Calculated properties

1. lithium azide (space group #12): r2SCAN elastic constant C33 150 GPa, elastic constant C44 3.7 GPa, elastic constant C66 22.5 GPa